{"compound": "reaction RuCp2* → Ru(cyclo[CCHCHCHCH])(Cp)* + H* on Al-terminated RuAl(100) precovered with 22.3 Ru per nm²", "system": "1.61 nm² surface supercell", "method": "rev-vdW-DF2", "remark": "the program warned about an electronic state; the search may have missed a lower arrangement of the layer", "magnitude of the TS imaginary frequency with the slab atoms held fixed [1/cm]": 993}